Computed values

When tetragonal barium molybdate(VI) (+0.75% biaxial strain in the (001) plane) is calculated with PET-OMat-S (machine-learned potential), the E(ε) − E(0) is 0.552 meV per atom and the direction-averaged in-plane stress σ_ip (positive for tension) is 0.671 GPa. We ran rVV10 on HfZrS2Te2 (Cm) (+2% biaxial strain in the (100) plane) and found that its E(ε) − E(0) is 6.513 meV per atom and its direction-averaged in-plane stress σ_ip (positive for tension) is 1.877 GPa. When brownmillerite-type Sr2In2O5 (+2% uniaxial strain along [001], other dimensions held) is calculated with DFT-PBEsol, the E(ε) − E(0) is 3.192 meV per atom and the axial stress under uniaxial loading (tensile positive) is 3.284 GPa. When B3 beryllium selenide (+0.8% biaxial strain in the (110) plane) is calculated with DFT (LDA), the E(ε) − E(0) is 1.101 meV per atom and the direction-averaged in-plane stress σ_ip (positive for tension) is 1.483 GPa.